Computed values

hybrid DFT (HSE06) predicts that Rb2K2SeSO6 (P3m1) (remark: doubtful: it includes the strain energy of another functional's geometry) has an energy of mixing ΔE_mix (reference states: K4SeSO6 and Rb4SeSO6, both in space group P3m1) of -3.461 meV per atom.